Cu3Ta2Ti2 (No. 156) / PET-OMAD-S (machine-learned potential) / E_f: -0.05 eV/atom
AsBa4Br5 (100) (No. 71), 4.9 Å thin film / PBEsol / ionization potential: 3.78 eV
Au2Ti (No. 139), Mg(Au) center, x_Mg = 10% / PBEsol / unit cell dimension a: 3.415 Å / c-axis length: 8.550 Å / mean distance between the dopant and its 10 nearest neighbours: 2.839 Å / ΔV/V (per-atom volumes): 1.067 %
GaPd2Sr2 (100) (No. 43), 10.1 Å thin film / r²SCAN (remark: doubtful: it includes the strain energy of another functional's geometry) / specific surface energy: 0.90 J m⁻²
Hf6Sb2As (P-62m), (10-10) surface, 19.4 Å film / r²SCAN / average nearest-neighbor distance ⟨d_NN⟩: 2.793 Å / separation of the film's two opposite outermost atomic planes: 17.60 Å / minimum distance between any two atoms: 2.667 Å
Ga2SeTe2 (No. 9) / HSE06 / minimum distance between any two atoms: 2.355 Å
thortveitite-type scandium disilicate, Cu(Si) center, x_Cu = 16.7% / PBEsol+SOC / net spin magnetic moment per cell: 2.993 μB / largest local spin magnetic moment μ_spin: 1.038 μB / largest orbital moment magnitude on any atom: 0.087 μB
CrB-type ScSi (Cmcm) / HISS / electronic DOS in a window of about ±0.4 eV centered on the Fermi energy: 0.368 states/eV per atom
In2LaPd (001) (No. 63), 7.5 Å thin film / HSE06 / E_vac − E_F: 3.80 eV
AgPdSi2Sr (100) (No. 119), 4.3 Å thin film / LDA / E_vac − E_F: 3.61 eV
BaRh6SrZn4 (No. 191) / HSE06 / E_f: -0.40 eV/atom
FI2KSn (No. 11) / TM / theoretical bandgap: 2.71 eV